DFT results

With PBEsol, we obtain for the band of the O-H stretch of OH bonded to Hf (the 2nd highest in wavenumber of 3 such; one mode per cell) at the reacting site after the step O-HfCl(OH)2* + H2O → O-Hf(OH)3* + HCl (earlier: HfCl4 binds at O-H and loses Cl as HCl, then H2O replaces the grafted group's Cl with OH, releasing HCl (twice)) on hydroxylated α-cristobalite SiO2(101) (single silanols, 4.9 OH/nm²) (cell area 1.6 nm²) (remark: the product may have lower forms) a mean length of the stretching bonds of 0.969 Å.